Calculations on a Sc2GeSe(10-10) slab [No. 166] (4.4 Å film) with DFT-r2SCAN yield a surface energy of 1.15 J/m².

Calculations on a neutral Lu vacancy defect (Vac_Lu) in LuH2O2Cl [No. 11] (24-atom cell) with DD-PBE0 yield a theoretical widest gap near the Fermi level of 3.888 eV, a theoretical gap between filled and empty levels of 2.574 eV, a net spin moment of the cell of 3 μB and a largest spin moment on one atom of 1.020 μB.

With WC, we obtain for a Hf3N(11-20) slab [No. 167] (11.0 Å film) a density of states within about 0.2 eV of the Fermi level of 0.792 states/eV per atom.

Calculations on Mo5Ta3 [No. 160] with SG4 yield a density of states within about 0.4 eV of the Fermi level of 0.573 states/eV per atom.

With DFT-HSE06, we obtain for a neutral Cu vacancy defect (Vac_Cu) (4-fold site) in Cu7SrO12 [No. 204] (40-atom cell, from the pure elements) (remark: doubtful: it includes the strain energy of another functional's geometry) a formation energy of 6.39 eV.

With DFT-r2SCAN, we obtain for Nb substituting for Te (Nb_Te) in Fr4TeO5 [No. 79] (1 in 4) (remark: doubtful: the cell's symmetry or starting geometry may have kept it from a lower structure) a substitution energy of -4.68 eV.

With DFT-r2SCAN, we obtain for a (100) film of Rb2NaMnF6 (about 12 Å thick, with H for the outermost F) a net magnetic moment of 0.40 μB per atom.

With DFT-r2SCAN, we obtain for the (110) surface of MnPd4Al5 [P4/mmm] (4.3 Å film) a work function of 4.73 eV.

Calculations on H substituting for O (H_O) in InNi2O4 [No. 141] (1 in 16) with DFT-r2SCAN (remark: doubtful: it includes the strain energy of another functional's geometry) yield a substitution energy of 2.61 eV.

With r2SCAN+rVV10+SOC, we obtain for a neutral Mg antisite on the Ca site (Mg_Ca) in Mg2CaAsSb [No. 156] (45-atom cell, from the pure elements) a formation energy of 2.10 eV.

With DFT-HSE06, we obtain for a TiSc4O4Se4(0 0 1) slab [No. 12] (16.2 Å film) a work function of 5.18 eV.

Calculations on Sb substituting for Te (Sb_Te) (site 2 of 3) in SnSiTe3 [No. 2] (1 in 18) with DFT-PBEsol yield a lattice constant a of 4.162 Å, a lattice constant b of 7.675 Å, a lattice constant c of 10.38 Å, a mean distance from the doped site to its 3 nearest neighbours of 2.907 Å and a change in volume per atom of -1.178 %.

Calculations on a SnPb3MgS5(11-20) slab [No. 160] (6.1 Å film) with DFT-HSE06 yield a theoretical band gap of 0.98 eV.

Calculations on W substituting for Nb (W_Nb) (12-fold site) in Nb5Se4 [No. 87] (1 in 15) with DFT-PBEsol yield a substitution energy of 1.16 eV.

Calculations on a two-dimensional structure of TaHf2S5Te [No. 8] (2 layers) with r2SCAN+D3(BJ) yield a density of states within about 0.2 eV of the Fermi level of 0.327 states/eV per atom.

With DD-RSH-CAM, we obtain for AlWO4 [No. 12] a theoretical widest gap near the Fermi level of 3.052 eV and a theoretical gap between filled and empty levels of 3.052 eV.

With DFT-r2SCAN, we obtain for InLaCa2Se3S [No. 6] a volume of 27.8 Å³ per atom.

With PET-MAD-S 1.6+D3(BJ) (machine-learned potential), we obtain for a SnMgCs2Te4(1 0 0) slab [No. 121] (9.0 Å film) a surface energy of 0.28 J/m².

Calculations on a neutral Cs vacancy defect (Vac_Cs) in vacancy-ordered double perovskite caesium zirconium chloride (36-atom cell) with DFT-r2SCAN yield a net spin moment of the cell of 0.998 μB and a largest spin moment on one atom of 0.036 μB.

With DFT-r2SCAN, we obtain for Pd substituting for Cu (Pd_Cu) in Cu2AgPS4 [No. 31] (12.5% Pd) (remark: doubtful: the cells may differ in a second way, such as a distortion that only some of them made, so their differences needn't come from the stated change) a mean distance from the doped site to its 4 nearest neighbours of 2.395 Å.

With DFT-PBEsol, we obtain for Co4LaCaAs4 [No. 123] an elastic constant C13 of 91.77 GPa, an elastic constant C33 of 105.9 GPa, an elastic constant C44 of 69.84 GPa, a largest spin moment on one atom of 0.665 μB, a Poisson's ratio (Hill average) of 0.295 and a longitudinal speed of sound in a polycrystal of 4.860 km/s.

Calculations on a neutral Bi vacancy in a sheet of BiRhBr6 (32-atom cell) with r2SCAN+D3(BJ) yield an ionization potential of 6.77 eV.

With DFT-r2SCAN, we obtain for an AuMgBa(1 0 1) slab [No. 129] (11.9 Å film) a work function of 3.31 eV.

With vdW-DF2, we obtain for a Zn4PtLa5(1 0 1) slab [No. 123] (14.5 Å film) a density of states within about 0.2 eV of the Fermi level of 1.110 states/eV per atom.

With DFT-PBEsol, we obtain for ZnSc2O4 spinel a mean electronic relative permittivity of 4.554, a long-wavelength refractive index (mean over directions) of 2.134 and a birefringence (extraordinary less ordinary index) of 0.000.

Calculations on a neutral Sc vacancy defect (Vac_Sc) in AlSc6N7 [No. 148] (28-atom cell, from the pure elements) with DFT-r2SCAN yield a formation energy of 10.00 eV.

Calculations on a SnPb3Se4(1 0 0) slab [No. 139] (9.1 Å film) with DFT (LDA) yield a theoretical smallest direct gap of 0.386 eV.

With optB88-vdW, we obtain for a neutral Ir antisite on the La site (Ir_La) (4-fold site) in AuIrLa3 [No. 63] (30-atom cell) a density of states within about 0.4 eV of the Fermi level of 0.896 states/eV per atom.

With DFT-r2SCAN, we obtain for a CrAgTe2(10-10) slab [No. 166] (5.7 Å film) a surface energy of 0.47 J/m².

Calculations on a (100) slab of Al2GaAuLa (about 9 Å thick ({100} on the underlying tetragonal axes), with In for the outermost Al) with HSE12s yield a density of states within about 0.2 eV of the Fermi level of 0.423 states/eV per atom.

With N12-SX, we obtain for the (100) surface of Cs2MgCl4 [I4/mmm] (7.6 Å film) an ionization potential of 6.33 eV.

Calculations on Ce2CoIr3B4C2 [C222] with DFT-r2SCAN yield a formation energy of -0.64 eV per atom.